DFT results

Nb3Al2N (space group P4132) by r²SCAN → mean atomic volume 14.5 Å^3/atom
orthorhombic ordered Ga₀.₂Al₀.₈Sb (space group #44) by HSE06 → mean atomic volume 29.3 Å^3/atom